Formula & Symmetry & System & Method & Work function φ [eV] \\
\hline
Ta2AuAl & P4/mmm & (110) surface, 6.0 Å film & DFT (PBEsol) & 4.16 \\